Relaxed structures from a DFT study of the reaction N2O* → N2* + O* on Rh(111) precovered with 3.0 CH2CHCH2 per nm²

They can include metastable forms and reference structures, such as a clean host or a free molecule. Learned potentials proposed many of the starting structures, and made any amorphous part.

A slab (C9H15Rh64), relaxed in rev-vdW-DF2 with the first 32 atoms held:
88
Lattice="10.7803 0 0 -5.3901 9.336 0 0 0 22.5" pbc="T T F"
Rh 0 1.556 6
Rh 2.695 1.556 6
Rh 5.39 1.556 6
Rh 8.085 1.556 6
Rh -1.347 3.89 6
Rh 1.347 3.89 6
Rh 4.043 3.89 6
Rh 6.738 3.89 6
Rh -2.695 6.224 6
Rh 0 6.224 6
Rh 2.695 6.224 6
Rh 5.39 6.224 6
Rh -4.043 8.558 6
Rh -1.348 8.558 6
Rh 1.348 8.558 6
Rh 4.043 8.558 6
Rh 1.347 0.778 8.2
Rh 4.043 0.778 8.2
Rh 6.738 0.778 8.2
Rh 9.433 0.778 8.2
Rh 0 3.112 8.2
Rh 2.695 3.112 8.2
Rh 5.39 3.112 8.2
Rh 8.085 3.112 8.2
Rh -1.347 5.446 8.2
Rh 1.347 5.446 8.2
Rh 4.043 5.446 8.2
Rh 6.738 5.446 8.2
Rh -2.695 7.78 8.2
Rh 0 7.78 8.2
Rh 2.695 7.78 8.2
Rh 5.39 7.78 8.2
Rh -2.695 4.672 10.346
Rh 0.006 0.008 10.362
Rh 2.692 0.005 10.385
Rh 5.392 0 10.361
Rh 8.076 0.009 10.386
Rh 1.348 2.343 10.398
Rh 4.025 2.319 10.391
Rh 6.736 2.328 10.373
Rh 9.431 2.322 10.38
Rh 0.005 4.673 10.385
Rh 2.674 4.667 10.365
Rh 5.376 4.664 10.356
Rh -4.039 7.019 10.373
Rh -1.336 7.003 10.376
Rh 1.334 7.011 10.4
Rh 4.024 7.007 10.357
Rh -0.019 1.571 12.503
Rh 5.376 1.588 12.507
Rh -1.39 3.894 12.493
Rh 4.037 3.91 12.52
Rh 6.718 3.923 12.511
Rh -2.721 6.221 12.508
Rh 2.718 6.237 12.51
Rh 5.38 6.226 12.517
Rh 4.059 8.54 12.51
Rh -1.336 8.55 12.501
Rh 1.329 3.91 12.631
Rh -4.044 8.549 12.623
Rh 1.359 8.584 12.623
Rh 2.704 1.543 12.728
Rh 8.087 1.58 12.72
Rh -0.028 6.231 12.727
C 1.871 0.928 14.738
C 7.226 1.106 14.71
C 1.046 4.257 14.695
C 0.733 5.682 14.739
C -3.859 8.846 14.7
C 1.59 9.002 14.688
C 3.203 1.426 14.809
C 8.518 1.692 14.813
C -0.59 6.202 14.797
H 6.36 1.758 14.895
H 4.006 0.707 15.008
H 1.056 1.623 14.963
H 0.22 3.611 15.028
H -1.418 5.511 14.992
H 1.563 6.355 14.978
H 2.442 8.402 15.041
H 9.363 1.048 15.084
H -3.068 8.168 15.05
H -4.838 8.594 15.129
H 3.387 2.425 15.209
H 8.599 2.728 15.156
H 2.001 3.999 15.169
H -0.753 7.211 15.184
H 0.647 8.704 15.162
